Computed values

Compound & Symmetry & Case & Theory & Remark & Result \\
\hline
the reaction HiPr-amd* → iPr-amd* + H* on Al/Co-terminated CoAl(110) & - & HiPr-amd: N,N'-diisopropylacetamidine, iPr-amd: N,N'-diisopropylacetamidinate & harmonic transition-state theory on optB88-vdW//rev-vdW-DF2 & the same calculation in rev-vdW-DF2 missed its lab check on barriers; the program warned about an electronic state & log₁₀ of the forward rate constant k$_{f}$ (s⁻¹) at 200 °C 7.2; log₁₀ of the forward rate constant k$_{f}$ (s⁻¹) at 300 °C 8.3; log₁₀ of the forward rate constant k$_{f}$ (s⁻¹) at 400 °C 9.0 \\
clean tungsten (110) surface & - & MoCl5 adsorbed on a full inhibitor layer of butyl(dimethylamino)dimethylsilane (bound by SiMe2(nBu)(NMe2) → SiC8H20N* + ½ H2; 2.0 per nm²), lateral cell area: 1.48 nm² & transition-state theory on r2SCAN+rVV10 & not checked against measurements; the inhibitors move aside, over an unknown barrier; with estimated vibrations & Arrhenius E$_{a}$ for molecular desorption at 400 °C 5.76 eV; lg(A/s⁻¹) for desorption of the undissociated molecule, T = 400 °C 18.7; log10 k$_{des}$ (k$_{des}$ in s⁻¹) for desorption of the intact molecule at 250 °C -36.9; log10 k$_{des}$ (k$_{des}$ in s⁻¹) for desorption of the intact molecule at 400 °C -24.5; log10 k$_{des}$ (k$_{des}$ in s⁻¹) for desorption of the intact molecule at 550 °C -16.6 \\
amorphous InZnO_x (In/Zn = 1/1) & - & Zn atom (with a share of the trapped electrons; neighbours O at 2.01, 2.03 and 2.04 Å; nearest metal Zn at 2.71 Å; 4.76 Å from the defect) at interstitial H (charge -1; as a hydroxyl; nearest metals In at 2.6 Å, In at 2.7 Å, In at 2.7 Å, Zn at 2.9 Å and Zn at 3.1 Å) & DFT (r2SCAN) & such values missed their lab check; a learned potential made the glass; metals trap two of the electrons, and in HSE06 such forms are almost never as stable as charge +1; includes a lasting rearrangement of the glass & C_Q (e²qQ/h) of ⁶⁷Zn -8.4 MHz; quadrupole asymmetry parameter η 0.67 \\
Al(Me-amd)(CH3) adsorbed on Ru(0001) & - & Me-amd: N,N'-dimethylacetamidinate & rev-vdW-DF2 & - & shortest Al-Ru distance (adsorbate Al, surface Ru) 2.56 Å; shortest N-Ru distance (adsorbate N, surface Ru) 2.13 Å; shortest C-Ru distance (adsorbate C, surface Ru) 2.21 Å; d$_{max}$(Al-C) within the adsorbate 2.54 Å; intra-adsorbate Al–N bond length 1.96 Å; d$_{max}$(C-N) within the adsorbate 1.48 Å \\
bare Mo(110) versus amorphous SiO2 with 4.1 OH per nm² & - & initial uptake of MoOF4 after the inhibitor (dimethylamino)trimethylsilane (100 Pa; a full layer wherever it stays), precursor at 10 Pa & transition-state theory on optB88-vdW//r2SCAN+rVV10 (no better than guessing on published processes) & r2SCAN+rVV10 missed its lab check on sticking probabilities; first steps on ideal surfaces, not a film's selectivity; one patch of a glass that a learned potential made; the slab has a lower form; this approach missed its lab check on selectivity; uptake on Mo(110) may be too high & log10 of the relative uptake rate on Mo(110) versus SiO$_{2}$ at 250 °C 11.5 \\
the gas-phase dissociative ionization e⁻ + CoCp(CO)2 → CoCp(CO) + CO⁺ + 2 e⁻ & - & - & ωB97M-V//ωB97X-D3(BJ) & not checked against measurements; unsure, as CCSD(T) disagrees; the double hybrid and the other functionals disagree & thermodynamic threshold (T = 0 K) 15.32 eV \\
Ag & Fm$\bar{3}$m, cubic & off-center substitutional B at the Ag site & PBEsol + defect scattering theory & - & Δρ$_{0}$/c in the dilute limit 5.97 μΩ cm per at.% \\
BaNi$_{2}$Al$_{9}$ & P6/mmm, hexagonal & r2SCAN-relaxed structure & LAK + Boltzmann transport with a constant mean free path & the same calculation in r2SCAN missed its lab check; a component's sign depends on the scattering that is assumed & ordinary R$_{H}$ (B ∥ a, B → 0, 295 K) -1.03 ×10⁻¹⁰ m³/C; 295 K low-field ordinary Hall coefficient (B along c, electrons negative, holes positive) 2.71 ×10⁻¹⁰ m³/C; 295 K ordinary Hall coeff. (low field, avg. over directions, − for electrons, + for holes) 0.214 ×10⁻¹⁰ m³/C \\
Cl at the Σ11 (332)[1-10] symmetric tilt grain boundary in fcc Cu & - & one solute atom per 1.20 nm² & RPBE & only its sign in r2SCAN was checked against measurements & Rice-Wang embrittlement energy per solute atom, signed negative for embrittlers and positive for cohesion enhancers, solute at its lowest-energy site on either fracture surface -2.95 eV \\
CH$_{3}$C(CH)OH adsorbed on the Ni/Si-terminated NiSi(111) surface & - & - & rev-vdW-DF2 & - & net atoms-in-molecules (AIM) charge of the adsorbate -1.77 e; ΔΦ$_{ads}$ at an area of 1.16 nm² per adsorbate -0.52 eV; highest-frequency harmonic mode of the adsorbate 3589 cm⁻¹ \\
ferroelectric LiTaO$_{3}$ & - & Sb$_\text{Ta}$ defect & r2SCAN with HSE06 band edges & the host's gap is unsure & (0/2-) defect level above the top of the valence band 4.46 eV; (0/2-) defect level below the bottom of the conduction band 0.98 eV \\
a free-standing (001) film of 6 cation layers cut from monoclinic (P21/c) HfO2 & - & 1×2 cell, bare & r2SCAN+rVV10 & not checked against measurements & mean Bader charge of the cations in cation layer 1, counted inward from the surface and averaged over the two faces 2.58 e; mean Bader charge of the cations in cation layer 2, counted inward from the surface and averaged over the two faces 2.65 e; mean Bader charge of the cations in cation layer 3, counted inward from the surface and averaged over the two faces 2.65 e \\
Si(110) covered with hydrogen except at the reacting site & - & band of the Si-H stretch of SiH bonded to Ge and two Si (one mode per cell) at the reacting site after the step Si2H6(g) → Si2H5* + H* (at two bonded surface atoms (bare Ge and bare Ge)), lateral cell size 1.3 nm² & DFT (PBEsol) & the product may have lower forms & harmonic frequency 2084 cm⁻¹ \\
CuAu-type InGaAs$_{2}$ & - & aluminum interstitial migration, an ordered alloy, path: the lowest for long-range travel within one plane, charge +3 & hybrid DFT (HSE06) & not checked against measurements & migration energy 1.24 eV; migration volume (positive if pressure raises the barrier) -7.4 Å^3; rate of change of the diffusion barrier with equibiaxial tensile strain in the (001) plane 43 meV/%; (∂E$_{m}$/∂ε)_min over orientations, uniaxial stress along [100] in the tetragonal setting, tension positive 16 meV/%; upper limit over orientations of the change in hopping barrier per unit tensile strain, uniaxially stressed along [100] of the tetragonal cell 26 meV/% \\
Si–N bond cleavage in the silicon nitride cluster model SiF$_{3}$-NHSiH$_{3}$ by two HF molecules in aqueous solution & - & extra explicit H2O: 3, etchant: 1 mol/L, preassociated, mechanism: associative & r2SCAN-D4/SMD//B3LYP-D4 & this method missed its lab check & free energy of the pre-reaction complex with respect to the isolated reactants at 25 °C 21.3 kJ/mol; ΔG‡(TS1) vs. separated reactants (Si–F formation + H transfer, 25 °C) 22.8 kJ/mol; ΔG for forming the first intermediate, an adduct, from the separate reactants at 25 °C 0.2 kJ/mol; ΔG(IM2) relative to isolated reactants (adduct, T = 25 °C) -20.4 kJ/mol; ΔG(25 °C) for separated reactants → TS3 (H transfer accompanying Si–F formation) -14.0 kJ/mol; Gibbs free energy of the third intermediate (adduct) relative to the separated reactants at 25 °C -71.7 kJ/mol \\
rutile GeO$_{2}$ & P4$_{2}$/mnm, tetragonal & Cl$_\text{O}$ defect, defects of charge +1 at 1 × 10²⁰ cm⁻³, no scattering by free electrons or holes & HSE06 (partly with r2SCAN force constants) + T-matrix and Boltzmann transport & the same calculation in r2SCAN missed its lab check on dopants that give free carriers; the defect's scattering is probably a little low; rough, as an atom is too loosely held to be harmonic & avg. phonon-defect scattering rate (ΔIFC only, f = 1.5 THz) 2.7 ns⁻¹; avg. phonon-defect scattering rate (ΔIFC only, f = 2 THz) 10 ns⁻¹; avg. phonon-defect scattering rate (ΔIFC only, f = 3 THz) 120 ns⁻¹; avg. phonon-defect scattering rate (ΔIFC only, f = 4 THz) 18 ns⁻¹; avg. phonon-defect scattering rate (ΔIFC only, f = 6 THz) 59 ns⁻¹; avg. phonon-defect scattering rate (ΔIFC only, f = 8 THz) 53 ns⁻¹ \\
gas-phase reaction WF5 + SiH4 → WHF4 + SiH3F & - & - & r2SCAN-D4//PBE0-D3(BJ) & not checked against measurements & enthalpy of reaction at 298 K -17.3 kJ/mol \\
amorphous Si$_{3}$N$_{4}$ with surface densities of 4.3 NH$_{2}$ and 4.3 NH per nm² & - & tricarbonyl(cycloheptatriene)molybdenum adsorbed on a full inhibitor layer of acetylacetone (enol) (bound by Hacac + NH2* → C5H7O2* + NH3; 3.4 per nm²), less one molecule per cell,, lateral cell area: 1.16 nm² & HSE06-D3(BJ)//r2SCAN+rVV10 & not checked against measurements; one patch of a glass that a learned potential made; the slab has a lower form & E$_{ads}$ of the molecule (negative = bound) -0.71 eV \\
strontium-doped ZrO$_{2}$, monoclinic P21/c polymorph, 6.25% cation-site substitution, 3.12% of O sites vacant as compensation & - & zero pressure, one Zr$_{30}$Sr$_{2}$O$_{62}$ SQS & DFT (LDA) & not checked against measurements & shortest pseudocubic lattice parameter 5.117 Å; intermediate pseudo-cubic cell parameter 5.187 Å; longest edge of the pseudocubic cell 5.274 Å \\
capture of a free electron by vapor-phase Mg(OAc)$_{2}$ with dissociation to Mg(OAc)⁻ + OAc & - & - & r2SCAN-D4//ωB97X-D3(BJ) & not checked against measurements & thermodynamic threshold (T = 0 K) 4.38 eV \\
Ta(CH$_{3}$)Cl$_{2}$* → Ta(CH$_{3}$)Cl* + Cl* on the Si-terminated TaSi$_{2}$(10$\bar{1}$2) surface & - & - & harmonic transition-state theory on r2SCAN+rVV10//rev-vdW-DF2 & the same calculation in rev-vdW-DF2 missed its lab check on barriers; the surface itself rearranges & log₁₀ of the forward rate constant k$_{f}$ (s⁻¹) at 200 °C 6.4; log₁₀ of the forward rate constant k$_{f}$ (s⁻¹) at 300 °C 7.6; log₁₀ of the forward rate constant k$_{f}$ (s⁻¹) at 400 °C 8.4 \\
interstitial H in amorphous In2O3 & - & mean over sites & HSE06 (relaxed in HSE06) & a learned potential made the glass; not checked against measurements; in r2SCAN it would probably ionise first at some sites; a larger cell would probably lower r2SCAN's barrier at some sites & minimum one-step diffusion barrier for H hopping between metal neighbors in the -1 charge state 0.75 eV \\
Hf_Mo–V_Te complex in free-standing monolayer 2H-MoTe$_{2}$ & - & - & hybrid DFT (HSE06) & - & thermodynamically stable charge state with the Fermi level at mid-gap -1 e; most positive stable charge state 1 e; most negative thermodynamically stable charge -2 e \\
amorphous Al2O3 with 7.2 F per nm² & - & reaction Al(CH3)2* + F* + Al(CH3)3(g) → Al(CH3)3* + AlF(CH3)2(g) at a top Al atom (originally bonded to 2 O and 2 F), 1.11 nm² cell & HSE06-D3(BJ)//r2SCAN+rVV10 & not checked against measurements; a state may be metastable; one patch of a glass that a learned potential made; the surface is metastable, as it has a lower form & ΔE$_{uptake}$ of the ligand 1.19 eV \\
In-Ga-Zn oxide (amorphous, 1:4:1 metal atomic ratio) & - & O atom (bonded to 1 In and 2 Ga at 1.81 to 2.15 Å), defect-free, melt-quenched sample 1 & LAK on r2SCAN geometries & such values missed their lab check; a learned potential made the glass & ¹⁷O quadrupole coupling constant (C_Q) 4.67 MHz \\
tetragonal P42/nmc phase of ZrO$_{2}$ with Gd (6.25% of cation sites) and Si (3.12% of cation sites), charge-balanced by vacancies on 1.56% of the O sublattice & - & zero pressure, one Zr$_{29}$Gd$_{2}$SiO$_{63}$ SQS & hybrid DFT (HSE06) & not checked against measurements & average ion-clamped dielectric constant ε$_{∞}$ 4.63 \\
transition state of the gas-phase ligand exchange Ru(C2H5)Cp(CO)2 + AlCl3 → Ru(C2H5)Cl(CO)2 + AlCpCl2 & - & elementary reaction 1 of 2 in the spin-singlet route & ωB97X-D3(BJ) & - & abs(ν$_{imag}$) 51 cm⁻¹; Hirshfeld group charge Q of the atoms originating from the first reactant 0.31 e \\
alpha-quartz SiO$_{2}$ & - & (F$_\text{i}$ + B$_\text{Si}$) complex, charge -1, spin 1/2, about C1 symmetry, nucleus: Si with 5 O at 1.64 to 1.84 Å, 1.84 Å from the atom with the most spin & PBEsol on HSE06 geometries & the isotropic part lacks core polarization & ²⁹Si Fermi contact term 36.9 MHz; ²⁹Si anisotropic HFCC A$_{aniso}$ (A∥ = A$_{iso}$ + 2A_aniso) -1.60 MHz \\
I in place of one Rh atom 1.8 Å below the Rh(100) surface & - & - & BEEF-vdW on rescaled rev-vdW-DF2 geometries & the same calculation in rev-vdW-DF2 missed its lab check on pure metals; metastable, as the impurity lies over 1 eV lower away from the site & formation energy of substitutional I on the Rh site relative to HI(g) − 1/2 H$_{2}$(g) and Rh(s) 1.94 eV; ΔE$_{seg}$ (this site minus the equivalent site at 3.7 Å depth) -0.29 eV \\
4H-SiC & P6$_{3}$mc, hexagonal & Mo$_\text{C}$ defect, site 2b, first coordination shell 4 × Si, average site–Si distance 1.88 Å & DD-RSH-CAM & - & d$_{min}$(Mo–Si), q = 0 2.19 Å; Δr(Mo) from the lattice site, q = 0 1.10 Å; d$_{min}$(Mo–Si), q = -1 2.23 Å; Δr(Mo) from the lattice site, q = -1 1.11 Å \\
RuAl & Pm-3m & Ge on Ru's site & DFT (PBEsol) & not checked against measurements & relative formation energy of Ge (most stable site = 0) under extreme Ru-rich conditions, at which a native defect forms at no energy cost 2.60 eV; relative formation energy of Ge (most stable site = 0) under extreme Al-rich conditions, at which a native defect forms at no energy cost 0.33 eV; relative formation energy of Ge (most stable site = 0) at chemical potentials midway between the two limits 1.46 eV \\
an isolated pair of neutral S and Co atoms & - & lowest electronic state found, relative to the separate atoms & scalar-relativistic MP2 & not checked against measurements & interaction energy at a separation of 0.6 Å 482.7 eV; interaction energy at a separation of 0.7 Å 273.3 eV; interaction energy at a separation of 0.8 Å 151.7 eV; interaction energy at a separation of 0.9 Å 86.78 eV; interaction energy at a separation of 1 Å 51.18 eV; interaction energy at a separation of 1.1 Å 30.45 eV \\